Calculated properties

Mg8IrPt2 in C2/m by r²SCAN → resistivity times mean free path along worst axis 19.3 ×10⁻¹⁶ Ω m²
Zr3AuZn3 in Imm2 by r²SCAN → resistivity times mean free path along worst axis 59.6 ×10⁻¹⁶ Ω m², spin polarisation of current 26 %
Mn17Si2C4 in P21/m by r²SCAN → resistivity times mean free path along worst axis 86.2 ×10⁻¹⁶ Ω m²
SrIn6 in P4/nbm by r²SCAN → resistivity times mean free path along worst axis 34.8 ×10⁻¹⁶ Ω m²
La2Ir3ZnAs4 in P-4m2 by r²SCAN → resistivity times mean free path along worst axis 26.5 ×10⁻¹⁶ Ω m²
IrPd4In5 in P4/mmm by r²SCAN → resistivity times mean free path along worst axis 12.8 ×10⁻¹⁶ Ω m²
CuZn2Ga in Pmmn by r²SCAN → resistivity times mean free path along worst axis 13.6 ×10⁻¹⁶ Ω m²
Mg3Rh2Au in Cmmm by r²SCAN → resistivity times mean free path along worst axis 24.8 ×10⁻¹⁶ Ω m²
Mo3C2 in R-3c by r²SCAN → resistivity times mean free path along worst axis 9.02 ×10⁻¹⁶ Ω m²
MoRhIr2 in Amm2 by r²SCAN → resistivity times mean free path along worst axis 10.5 ×10⁻¹⁶ Ω m²
ordered CuTe0.5Se0.25S0.25 in I-42m by r²SCAN → resistivity times mean free path along worst axis 19.3 ×10⁻¹⁶ Ω m²
TaPtCu in Imm2 by r²SCAN → resistivity times mean free path along worst axis 28.4 ×10⁻¹⁶ Ω m²
BaAg3Au2 in P6/mmm by r²SCAN → resistivity times mean free path along worst axis 21.2 ×10⁻¹⁶ Ω m²
Ni2PdAl3 in P4/mmm by r²SCAN → resistivity times mean free path along worst axis 9.90 ×10⁻¹⁶ Ω m²
ScV2Fe9 in R-3m by r²SCAN → resistivity times mean free path along worst axis 30.3 ×10⁻¹⁶ Ω m², spin polarisation of current 64 %
FeCoGa2 in P4/mmm by r²SCAN → resistivity times mean free path along worst axis 26.3 ×10⁻¹⁶ Ω m²
LaPd5 in Cmmm by r²SCAN → resistivity times mean free path along worst axis 23.0 ×10⁻¹⁶ Ω m²
Rh3Al in P63/mmc by r²SCAN → resistivity times mean free path along worst axis 13.7 ×10⁻¹⁶ Ω m²
Ca2C2H in C2/c by r²SCAN → resistivity times mean free path along worst axis 50.7 ×10⁻¹⁶ Ω m²
BaAg4Ga2 in Cmmm by r²SCAN → resistivity times mean free path along worst axis 16.7 ×10⁻¹⁶ Ω m²
BaRuGe3 in I4mm by r²SCAN → resistivity times mean free path along worst axis 23.0 ×10⁻¹⁶ Ω m²
La3Mg3TlIn2 in P-62m by r²SCAN → resistivity times mean free path along worst axis 261 ×10⁻¹⁶ Ω m²
Li9SrCd3 in C2/m by r²SCAN → resistivity times mean free path along worst axis 22.6 ×10⁻¹⁶ Ω m², spin polarisation of current 26 %
Ca6Pd2Bi in Immm by r²SCAN → resistivity times mean free path along worst axis 55.2 ×10⁻¹⁶ Ω m²
Ta4Rh5Ir4 in I4/m by r²SCAN → resistivity times mean free path along worst axis 20.0 ×10⁻¹⁶ Ω m²
Sn2AsS in R-3m by r²SCAN → resistivity times mean free path along worst axis 13.2 ×10⁻¹⁶ Ω m²
MgMnAu2 in P4/mmm by r²SCAN → resistivity times mean free path along worst axis 12.5 ×10⁻¹⁶ Ω m²
Tm2MgGe2 in P4/mbm by r²SCAN → resistivity times mean free path along worst axis 44.3 ×10⁻¹⁶ Ω m²
Pd5Ga2 in Pnma by r²SCAN → resistivity times mean free path along worst axis 29.5 ×10⁻¹⁶ Ω m²
La3B2N4 in Immm by r²SCAN → resistivity times mean free path along worst axis 76.9 ×10⁻¹⁶ Ω m²
Hf4MoC3N2 in R-3m by r²SCAN → resistivity times mean free path along worst axis 77.4 ×10⁻¹⁶ Ω m²
CuMnTeS in R3m by r²SCAN → resistivity times mean free path along worst axis 54.4 ×10⁻¹⁶ Ω m²